First-principles data

Formula & Symmetry & System & Method & Remark & Result & experiment \\
\hline
triclinic C$_{26}$H$_{18}$Se$_{2}$ & P-1 & at 2 gigapascals & DD-PBE0 & - & calculated band gap 3.3 eV & - \\
tetragonal AlPd$_{2}$Mn$_{2}$Ti$_{2}$Ge & P-4m2 & - & PET-OMat-S (machine-learned potential) & - & cell volume per atom 14 A^3/atom & - \\
BiAs3Te6 & P21/m & - & r2SCAN meta-GGA & - & cell volume per atom 34 A^3/atom & - \\
CrInTe4 & P2/m & -4.5% uniaxial strain along [010] & DFT-LDA & - & calculated band gap 0.0 eV & - \\
hexagonal CrNa$_{6}$S$_{4}$ & P6$_{3}$mc & - & DFT (PBEsol) & - & ΔE$_{f}$ -0.9 eV atom⁻¹ & - \\
tetragonal Ir$_{2}$UGe$_{2}$ & I4/mmm & +2% (001) biaxial strain & DFT (PBEsol) & not the ground state & electronic DOS in a window of about ±0.2 eV centered on the Fermi energy 1.890 states/eV per atom; near-E$_{F}$ spin polarization 72.65 %; largest local magnetic moment (spin contribution) 2.031 μ_B; energy relative to the unstrained structure 12.59 meV/atom; average in-plane stress (σ$_{xx}$ + σ$_{yy}$)/2 (tensile > 0) 5.666 GPa & - \\
cubic Mn$_{4}$N & Pm-3m & - & WC & doubtful & electronic DOS in a window of about ±0.2 eV centered on the Fermi energy 0.953 states/eV per atom; near-E$_{F}$ spin polarization 60.09 %; largest local magnetic moment (spin contribution) 2.774 μ_B & ordered moment 0.9 μB (perovskite type, for Mn, Mn(f) site, antiparallel to Mn(e)) \\
MgCd2Sc6In3 & C2/m & - & DFT (PBEsol) & - & electronic DOS in a window of about ±0.4 eV centered on the Fermi energy 0.793 states/eV per atom; G$_{VRH}$ 34.13 GPa; Young's modulus (Voigt–Reuss–Hill average) 88.48 GPa; Poisson's ratio (Voigt–Reuss–Hill average) 0.296; polycrystalline longitudinal elastic wave velocity v$_{l}$ 4.609 km/s; transverse wave speed c$_{T}$ in a polycrystalline solid 2.479 km/s & - \\
orthorhombic Ni$_{6}$PdFe$_{5}$ & Immm & - & SevenNet-l3i5 (machine-learned potential) & - & lowest q = 0 optical phonon frequency ν$_{opt}$ (minus sign if imaginary) 86.95 cm^-1 & - \\
tetragonal GaRh$_{6}$Mo & P4/mmm & - & DFT-LDA & doubtful: it includes the strain energy of another functional's geometry & ΔE$_{f}$ -0.3 eV atom⁻¹ & - \\
monoclinic SnGe$_{4}$Si$_{7}$ & Cm & -2% (010) biaxial strain & DFT-LDA & - & energy relative to the unstrained structure 10.20 meV/atom; average in-plane stress (σ$_{xx}$ + σ$_{yy}$)/2 (tensile > 0) -3.780 GPa & - \\
orthorhombic Ga$_{2}$CdZnBa & Imm2 & lattice fixed to that of BaZnInGa$_{2}$ & DFT (PBEsol) & - & bulk elastic modulus 48 GPa & - \\
monoclinic Pd$_{5}$Cu$_{2}$ & C2/m & - & optPBE-vdW & - & electronic DOS in a window of about ±0.2 eV centered on the Fermi energy 1.209 states/eV per atom & - \\
rhombohedral GaIn$_{6}$N$_{2}$Sb$_{5}$ & R3m & - & MACE-MPA-0 (machine-learned potential) & - & ΔE$_{f}$ 0.2 eV atom⁻¹ & - \\
Sr2TiPbO6 & R3 & on the lattice of Sr2ZrPbO6 & DFT-LDA & - & directionally averaged hole effective mass (harmonic mean) 2.075 m_e & - \\
tetragonal SnNb$_{7}$ & I4/mmm & - & MACE-MPA-0 (machine-learned potential) & - & G$_{VRH}$ 38.83 GPa; Young's modulus (Voigt–Reuss–Hill average) 108.6 GPa; C$_{11}$ 232.7 GPa; C$_{12}$ 171.5 GPa; C$_{13}$ 145.8 GPa; C$_{33}$ 214.9 GPa & - \\